First-principles data

Formula & Symmetry & Case & Theory & Remark & Total (electronic + ionic) dielectric constant \\
\hline
K$_4$HClBr$_2$ & #10 & (001) in-plane biaxial strain of +0.75% & DFT-r2SCAN & - & 6 \\
RbBaHgSb & #216 & - & DFT-PBEsol & doubtful & 30 \\
KNaCdSnS4 & I-4 & - & DFT-PBEsol & - & 10 \\
K2PdSe2 & Immm & - & r2SCAN+D3(BJ) & - & 9 \\
Na$_2$HgS$_2$ & #139 & at the lattice parameters of Na$_2$HgSe$_2$ & N12 & - & 10 \\
Tl$_6$WO$_{12}$ & #148 & at the lattice parameters of Sc$_6$WO$_{12}$ & DFT-r2SCAN & doubtful & 26 \\
PbMgSSe & #160 & - & DFT-PBEsol & doubtful & 40 \\
MgZn$_2$SSe$_2$ & #119 & - & DFT-PBEsol & - & 9 \\